Computed values

PBEsol run on Pb12Ca3Sr (space group Im-3m, #229) (remark: doubtful: it includes the strain energy of another functional's geometry) finished: energy of mixing from SrPb3 and CaPb3 in the Pm-3m structure = 0.122 meV/atom